Simulation summary

GaCl in C2/m, sheet, 3 layers by rVV10 → ionization energy 4.99 eV
beta-NaFeO2-type MgN₂Sn, (100) surface plane, 8.9 Å thick film by MS1 → ionization energy 4.77 eV
orthorhombic ordered In₀.₂Ga₀.₈As₀.₈Sb₀.₂ in #44, (010) surface plane, 8.3 Å thick film by mTASK → ionization energy 4.73 eV
Ga3NP2 in I-4m2, (100) surface, 3.6 Å film by PBEsol+D3(BJ) → ionization energy 4.98 eV
monoclinic Cu₂MgSSe₃Si in #8, (010) surface plane, 4.0 Å thick film by HSE12 → ionization energy 6.39 eV
monoclinic PtS₃SeSn in #8, freestanding sheet, 3-layer by r²SCAN+D3(BJ) (remark: doubtful) → ionization energy 6.50 eV
tetragonal ordered GaAs₀.₆Sb₀.₄ in #119, (100) surface plane, 6.2 Å thick film by hybrid DFT (HSE06) → ionization energy 5.05 eV
cubic Fr₂Se in #225, (110) surface plane, 6.0 Å thick film by HSEsol → ionization energy 3.32 eV